Computed values

crystal, symmetry, method, V/N [A^3/atom]
Cr4OS3I4, "Pmm2, No. 25", rev-vdW-DF2, 24.1